InGaZnO4 in a low-density amorphous state at 5.24 g/cm³, O atom (neighbours Ga at 1.86 Å (which has 4 O), Ga at 2.02 Å (5 O), In at 2.24 Å (6 O), In at 2.37 Å (5 O); 3.37 Å from the defect) at an O vacancy (charge 0; the missing O was bonded to 2 Ga and 1 Zn; nearest metals Zn at 1.5 Å, Ga at 1.5 Å, Ga at 2.6 Å, In at 3.3 Å and In at 3.8 Å); r²SCAN ΔSCF (remark: not checked against measurements; a learned potential made the glass; includes a lasting rearrangement of the glass); O 1s core-level shift (CLS) from the mean O binding energy in the pristine film -0.15 eV
single Ca atom on freestanding pristine monolayer 1T-TiS2, where it lands; r²SCAN+rVV10; Ca Bader charge 1.52 e; minimum Ca–S separation 2.58 Å